Calculated properties

We ran PET-OMat-S (machine-learned potential) on AsIn₆P₄Sb (Pm) and found that its longitudinal speed of sound in a polycrystal is 4.230 km/s, its transverse speed of sound in a polycrystal is 2.371 km/s and its elastic Debye temperature is 257.3 K.

We ran optPBE-vdW on Be₃Te₄Zn (P-43m) and found that its longitudinal speed of sound in a polycrystal is 4.342 km/s, its transverse speed of sound in a polycrystal is 2.538 km/s and its elastic Debye temperature is 287.7 K.

When BaS (F-43m) is calculated with r2SCAN, the longitudinal speed of sound in a polycrystal is 3.238 km/s, the transverse speed of sound in a polycrystal is 1.061 km/s and the elastic Debye temperature is 102.2 K.

When Hf₂In₅Lu (Cmmm) is calculated with PBEsol, the longitudinal speed of sound in a polycrystal is 3.613 km/s, the transverse speed of sound in a polycrystal is 1.931 km/s and the elastic Debye temperature is 229.6 K.

When Al₄Co₃Ni₃Ta₂ (I4/mmm) is calculated with PBEsol, the longitudinal speed of sound in a polycrystal is 5.776 km/s, the transverse speed of sound in a polycrystal is 3.003 km/s and the elastic Debye temperature is 434.4 K.

When Cl₆Cs₂MnTl (Fm-3m) is calculated with SevenNet-l3i5 (machine-learned potential), the longitudinal speed of sound in a polycrystal is 2.912 km/s, the transverse speed of sound in a polycrystal is 1.446 km/s and the elastic Debye temperature is 151.7 K.

When B₃Fe₂Ru (R32) is calculated with HSE06, the longitudinal speed of sound in a polycrystal is 8.708 km/s, the transverse speed of sound in a polycrystal is 5.069 km/s and the elastic Debye temperature is 818.1 K.

When ordered ZrAuAl₀.₂₅Ga₀.₇₅ (P-43m) is calculated with r2SCAN, the longitudinal speed of sound in a polycrystal is 4.657 km/s, the transverse speed of sound in a polycrystal is 2.442 km/s and the elastic Debye temperature is 296.8 K.

We ran PBEsol on GdRhSi (Pnma) and found that its longitudinal speed of sound in a polycrystal is 4.793 km/s, its transverse speed of sound in a polycrystal is 2.574 km/s and its elastic Debye temperature is 328.5 K.

We ran PBEsol on Ag₆Nb₂Ta (R-3m) and found that its longitudinal speed of sound in a polycrystal is 4.791 km/s, its transverse speed of sound in a polycrystal is 2.503 km/s and its elastic Debye temperature is 326.4 K.

We ran HSE03 on ordered Sc₃Al₀.₅Ga₀.₅O (Fmmm) and found that its longitudinal speed of sound in a polycrystal is 6.179 km/s, its transverse speed of sound in a polycrystal is 3.126 km/s and its elastic Debye temperature is 405.4 K.

We ran PBEsol on Pt3Ni7 (Pmm2) and found that its longitudinal speed of sound in a polycrystal is 5.112 km/s, its transverse speed of sound in a polycrystal is 2.567 km/s and its elastic Debye temperature is 374.9 K.

When CsRbNiCl5 (Imm2) is calculated with SOGGA, the longitudinal speed of sound in a polycrystal is 2.583 km/s, the transverse speed of sound in a polycrystal is 1.436 km/s and the elastic Debye temperature is 153.7 K.

We ran r2SCAN on In2TeS (Pmn21) (remark: doubtful: it relaxed to a cell whose proportions differ from the given one's by over 8%) and found that its longitudinal speed of sound in a polycrystal is 2.735 km/s, its transverse speed of sound in a polycrystal is 1.652 km/s and its elastic Debye temperature is 174.8 K.

We ran PBEsol on Cu₃S₂Sc₃Se₄ (Cm) and found that its longitudinal speed of sound in a polycrystal is 5.074 km/s, its transverse speed of sound in a polycrystal is 2.596 km/s and its elastic Debye temperature is 322.9 K.

When Sc5SiSe2S2 (C2/m) is calculated with PBEsol, the longitudinal speed of sound in a polycrystal is 6.330 km/s, the transverse speed of sound in a polycrystal is 3.661 km/s and the elastic Debye temperature is 456.2 K.

When ordered Mg₀.₂₅Cd₀.₇₅Te₀.₂₅Se₀.₇₅ (R3m) is calculated with PBEsol, the longitudinal speed of sound in a polycrystal is 3.595 km/s, the transverse speed of sound in a polycrystal is 1.672 km/s and the elastic Debye temperature is 182.1 K.

We ran r2SCAN on ordered Al₀.₅In₀.₅As₀.₂₅Sb₀.₇₅ (C2) and found that its longitudinal speed of sound in a polycrystal is 4.318 km/s, its transverse speed of sound in a polycrystal is 2.430 km/s and its elastic Debye temperature is 258.0 K.

We ran PBEsol on Ca₃OSi (Pm-3m) and found that its longitudinal speed of sound in a polycrystal is 7.151 km/s, its transverse speed of sound in a polycrystal is 4.485 km/s and its elastic Debye temperature is 539.1 K.

When NaCl-type HK is calculated with PBEsol, the longitudinal speed of sound in a polycrystal is 4.462 km/s, the transverse speed of sound in a polycrystal is 2.724 km/s and the elastic Debye temperature is 321.3 K.

We ran PBEsol on sphalerite (SZn) and found that its longitudinal speed of sound in a polycrystal is 5.439 km/s, its transverse speed of sound in a polycrystal is 2.859 km/s and its elastic Debye temperature is 355.1 K. When it is measured, the longitudinal speed of sound is 5.51 km/s (β), the transverse speed of sound is 2.56 km/s (sphalerite) and the Debye temperature is 352 K (sphalerite, 77 K).

When Al₂AsIn₄N₅ (Cm) is calculated with MACE-MPA-0 (machine-learned potential), the longitudinal speed of sound in a polycrystal is 5.684 km/s, the transverse speed of sound in a polycrystal is 2.962 km/s and the elastic Debye temperature is 393.7 K.

We ran PBEsol on Au₂CuTa₃Zn₆ (Cmmm) and found that its longitudinal speed of sound in a polycrystal is 4.260 km/s, its transverse speed of sound in a polycrystal is 2.121 km/s and its elastic Debye temperature is 287.6 K.

When AuPt₂Zn (C2/c) is calculated with HSE06, the longitudinal speed of sound in a polycrystal is 3.664 km/s, the transverse speed of sound in a polycrystal is 1.425 km/s and the elastic Debye temperature is 193.1 K.